r2SCAN+rVV10 predicts that ScRuSi (P-62m) has a density ρ of 6.32 g/cm^3, an energy above the convex hull of competing phases of -95 meV per atom, a cohesive energy E$_{c}$ of 6.22 eV atom⁻¹ and an electronic density of states at the Fermi level N(E$_{F}$) of 0.21 per eV per atom.

r2SCAN gives the (110) surface of MgCoSi$_{2}$ (Cmcm, #63) (spin-paired calculation) an E$_{surf}$ of 1.23 J m-2.

r2SCAN+rVV10 predicts that BaAgP (P6$_{3}$/mmc, #194) has a density ρ of 5.95 g/cm^3, an energy above the convex hull of competing phases of -62 meV per atom and a cohesive energy E$_{c}$ of 3.87 eV atom⁻¹.

DD-RSH-CAM predicts that Ti(CO$_{3}$)$_{2}$ (P2$_{1}$/c, #14) has a computed energy band gap of 5.33 eV.

r2SCAN predicts that In$_{4}$As$_{3}$N (P$\bar{4}$3m, #215) has a magnetic moment per atom of 0.00 μB/atom.

r2SCAN predicts that TaVSi$_{4}$ (P2, #3) has an E$_{form}$ of -0.44 eV atom⁻¹.

r2SCAN predicts that In$_{3}$Se$_{4}$ (R$\bar{3}$m, #166) has a density ρ of 6.00 g/cm^3, an energy above the convex hull of competing phases of 37 meV per atom, a cohesive energy E$_{c}$ of 3.12 eV atom⁻¹ and an electronic density of states at the Fermi level N(E$_{F}$) of 0.14 per eV per atom.

r2SCAN predicts that Ti$_{4}$V$_{7}$ReO$_{28}$ (R3, #146) has a density ρ of 3.08 g/cm^3, an energy above the convex hull of competing phases of 37 meV per atom and a cohesive energy E$_{c}$ of 6.11 eV atom⁻¹.

r2SCAN gives Hf$_{7}$Nb(P$_{2}$O$_{7}$)$_{8}$ (P1, #1) a density ρ of 3.86 g/cm^3, an energy above the convex hull of competing phases of 1 meV per atom and a cohesive energy E$_{c}$ of 6.14 eV atom⁻¹.

PET-MAD, on structures that it relaxed and DFT didn't gives the (111) surface of BaPdGe (P2$_{1}$3, #198) (remark: on the first side of (111)) a dissociative adsorption barrier of gas-phase H$_{2}$ (MLIP, on MLIP-relaxed structures) of 0.00 eV.

the study of doping limits (r2SCAN+rVV10, against HSE06's band edges) gives Cu$_{2}$MgP$_{2}$S$_{6}$ (R3, #146) an E$_{F}$ − E$_{V}$ at the p-type doping limit of 0.21 eV, an n-type Fermi-level pinning position below the conduction band edge of 2.11 eV and a lower of the n-type and p-type doping limits of 0.21 eV.

HSE06 gives Ba$_{3}$SnO$_{4}$ (P2$_{1}$/c, #14) a computed E$_{g}$^dir of 3.55 eV and a computed band-gap energy (incl. SOC) of 3.44 eV.

r2SCAN predicts that Co3Ir5 (C2/c) has a bulk modulus B$_{0}$ of 295 GPa.

r2SCAN predicts that the (10-10) surface of RuIr2Si2 (P-3m1) has an E$_{surf}$ of 2.30 J m-2.

LDA predicts that Hf$_{8}$SbTe$_{7}$Se$_{32}$ (C2/m, #12) has an E$_{form}$ of -0.65 eV atom⁻¹.

r2SCAN, from the Fermi surface gives Sm2W3Si4 (P21/c) a ⟨ω$_{p}$⟩ of 2.15 eV.

r2SCAN+rVV10 predicts that Ba$_{4}$P$_{2}$O (Cmce, #64) has a cell volume per atom of 31.4 Å^3/atom.

r2SCAN+rVV10 predicts that the (111) surface of PbOsO3 (Fd-3m) has an electron work function of 3.67 eV.

r2SCAN predicts that the (10-17) surface of PbNi(BO3)2 (R-3) has an E$_{surf}$ of 0.97 J m-2.

r2SCAN predicts that the (031) surface of Hf$_{2}$AlSi$_{2}$ (Immm, #71) has an E$_{surf}$ of 1.64 J m-2.

r2SCAN gives ordered YTe$_{0.5}$Se$_{0.5}$ (R3m, #160) an elongation of the Wulff shape of 1.01, an equilibrium morphology flatness of 1, a ⟨γ⟩_Wulff of 0.736 J m-2, a formation energy at a particle size of 5 nm of -1.644 eV atom⁻¹ and a sphericity of the Wulff shape of 0.91.

r2SCAN predicts that Lu$_{5}$C$_{2}$Cl$_{9}$ (P$\bar{1}$, #2) has a density ρ of 5.89 g/cm^3, an energy above the convex hull of competing phases of 134 meV per atom and a cohesive energy E$_{c}$ of 5.04 eV atom⁻¹.

r2SCAN predicts that the (110) surface of Y15Au16Sb (Fm-3m) has an E$_{surf}$ of 1.02 J m-2.

derived from HSE06, and from the study of doping limits (r2SCAN+rVV10, against HSE06's band edges) gives Cu$_{2}$CdGeTe$_{3}$Se (Cm, #8) a width of the Fermi-level window between the doping limits of 0.59 eV.

r2SCAN predicts that the (11-2) surface of HfSe2I2 (C2/m) has an E$_{surf}$ of 0.08 J m-2.

r2SCAN predicts that CaU$_{2}$O$_{6}$ (Immm, #71) has a density ρ of 8.80 g/cm^3, an energy above the convex hull of competing phases of 12 meV per atom and a cohesive energy E$_{c}$ of 6.90 eV atom⁻¹.

r2SCAN predicts that HfMnNi$_{6}$ (Fm$\bar{3}$m, #225) has a magnetic moment per atom of 0.69 μB/atom.

r2SCAN gives Mo$_{3}$Zn$_{2}$GaN (Fd$\bar{3}$m, #227) a density ρ of 9.28 g/cm^3, a cohesive energy E$_{c}$ of 4.13 eV atom⁻¹ and an electronic density of states at the Fermi level N(E$_{F}$) of 0.246 per eV per atom.

HSE06 gives Sm$_{2}$Mn$_{2}$O$_{7}$ (Fd$\bar{3}$m, #227) (remark: 4f levels left out) a computed energy band gap of 2.45 eV.

Measurements on ZrGeTe (P4/nmm) find a density of 7.51 g/cm³ (tetragonal, directly measured, not X-ray). LDA predicts that ZrGeTe (P4/nmm) has a density ρ of 7.83 g/cm^3, an energy above the convex hull of competing phases of -85 meV per atom and an electronic density of states at the Fermi level N(E$_{F}$) of 0.22 per eV per atom.

LDA gives AlTiN2 (R-3m) a magnetic moment per atom of 0.00 μB/atom.

r2SCAN gives ilmenite-type ZnSnO$_{3}$ an electronic part of the relative permittivity at the r²SCAN level of 4.35.